DFT-r2SCAN gives Ca1 Cu2 O4 (#57) a K/G of 1.64, a longitudinal elastic wave velocity (vl) of 5.53 km/s, a vt of 3.21 km/s, an average acoustic velocity of 3.56 km/s, a Debye temperature TD of 471 K and a minimum lattice thermal conductivity κ_min of 1.3 W/m-K.